LaNiPdSbAs (P4/nmm, No. 129) by r2SCAN => permittivity at 633 nm (ε1) 1.3, permittivity at 633 nm (ε2) 16
Pd$_8$AgGa$_2$ (C2/m, No. 12) by r2SCAN => permittivity at 633 nm (ε1) -7.3, permittivity at 633 nm (ε2) 17
La$_2$YZn$_2$Ga$_2$ (R$\bar{3}$m, No. 166) by r2SCAN => permittivity at 633 nm (ε1) -8.8, permittivity at 633 nm (ε2) 28
ScZrCoIr (F-43m) by r2SCAN => permittivity at 633 nm (ε1) 11, permittivity at 633 nm (ε2) 17
Sc$_2$Cu$_4$Zn$_3$ (C2/m, No. 12) by r2SCAN => permittivity at 633 nm (ε1) -9.0, permittivity at 633 nm (ε2) 13
Sr$_2$AuGeSi$_2$ (Fmmm, No. 69) by r2SCAN => permittivity at 633 nm (ε1) 11, permittivity at 633 nm (ε2) 15
Hg$_2$SeS (P$\bar{4}$m2, No. 115) by r2SCAN+rVV10 => permittivity at 633 nm (ε1) 9.1, permittivity at 633 nm (ε2) 4.5
YScIr (C2/m) by r2SCAN => permittivity at 633 nm (ε1) -5.5, permittivity at 633 nm (ε2) 17
Y$_3$MgRh$_4$ (R$\bar{3}$m, No. 166) by r2SCAN => permittivity at 633 nm (ε1) -6.2, permittivity at 633 nm (ε2) 12
NdRuSi (P4/nmm, No. 129) by r2SCAN => permittivity at 633 nm (ε1) 7.8, permittivity at 633 nm (ε2) 14
Y$_2$RuCu$_3$Ga$_4$ (P$\bar{4}$m2, No. 115) by r2SCAN => permittivity at 633 nm (ε1) -7.0, permittivity at 633 nm (ε2) 14
Fe$_2$MnGa (Immm, No. 71) by r2SCAN => permittivity at 633 nm (ε1) -3.4, permittivity at 633 nm (ε2) 15
La$_6$Ge$_2$SiSe$_3$ (C2/m, No. 12) by r2SCAN+rVV10 => permittivity at 633 nm (ε1) 5.0, permittivity at 633 nm (ε2) 7.7
TiNbP$_2$ (P$\bar{3}$m1, No. 164) by r2SCAN => permittivity at 633 nm (ε1) 1.1, permittivity at 633 nm (ε2) 20
La$_3$Mg$_2$Ag (P4/mmm, No. 123) by r2SCAN => permittivity at 633 nm (ε1) -7.0, permittivity at 633 nm (ε2) 15
Ag$_7$Zn$_3$ (C2/m, No. 12) by r2SCAN => permittivity at 633 nm (ε1) -17, permittivity at 633 nm (ε2) 4.0
CuSb$_2$S$_4$ (Fd$\bar{3}$m, No. 227) by r2SCAN => permittivity at 633 nm (ε1) 15, permittivity at 633 nm (ε2) 5.2
Ca3Ni3Ge (Cmcm) by r2SCAN => permittivity at 633 nm (ε1) -4.2, permittivity at 633 nm (ε2) 13
PtGa$_5$ (I4/mcm, No. 140) by r2SCAN => permittivity at 633 nm (ε1) 3.5, permittivity at 633 nm (ε2) 43
La$_2$Ni$_3$AuSn$_4$ (P$\bar{4}$m2, No. 115) by r2SCAN => permittivity at 633 nm (ε1) -0.67, permittivity at 633 nm (ε2) 16
Sr$_2$IrZn$_7$ (P$\bar{4}$m2, No. 115) by r2SCAN => permittivity at 633 nm (ε1) -12, permittivity at 633 nm (ε2) 13
Ac$_4$Mg$_3$Cd (P4/mmm, No. 123) by r2SCAN => permittivity at 633 nm (ε1) -7.8, permittivity at 633 nm (ε2) 24
SrY$_3$Rh$_8$ (R3m, No. 160) by r2SCAN => permittivity at 633 nm (ε1) -16, permittivity at 633 nm (ε2) 20
AgCu$_2$O$_4$ (I4$_1$/a, No. 88) by r2SCAN => permittivity at 633 nm (ε1) 7.6, permittivity at 633 nm (ε2) 11
AgGe$_2$TeSe$_2$ (Cmc2$_1$, No. 36) by r2SCAN+rVV10 => permittivity at 633 nm (ε1) 8.1, permittivity at 633 nm (ε2) 2.0
BaZn4Ge3 (P4/mmm) by r2SCAN => permittivity at 633 nm (ε1) 4.7, permittivity at 633 nm (ε2) 22
Rh$_7$Ga$_3$ (C2/m, No. 12) by r2SCAN => permittivity at 633 nm (ε1) -7.4, permittivity at 633 nm (ε2) 30
Sr$_4$RhCu$_3$ (Pmm2, No. 25) by r2SCAN => permittivity at 633 nm (ε1) -3.2, permittivity at 633 nm (ε2) 12
Y3Te2Se (I4/mmm) by r2SCAN+rVV10 => permittivity at 633 nm (ε1) -4.3, permittivity at 633 nm (ε2) 4.6
SrPtGe (I4$_1$md, No. 109) by r2SCAN => permittivity at 633 nm (ε1) -4.0, permittivity at 633 nm (ε2) 10
RbAu$_4$In$_2$ (I4/mcm, No. 140) by r2SCAN => permittivity at 633 nm (ε1) -3.0, permittivity at 633 nm (ε2) 11
PdBe$_4$Al (F$\bar{4}$3m, No. 216) by r2SCAN => permittivity at 633 nm (ε1) 11, permittivity at 633 nm (ε2) 9.7